1. MgCd4S2Se3 (space group R3m): PBEsol (remark: without LO-TO splitting) maximum zone-center phonon frequency (no LO-TO splitting) 312 1/cm
2. Ca2PtGaO6 (space group R-3): HSE06 bulk elastic modulus 181 GPa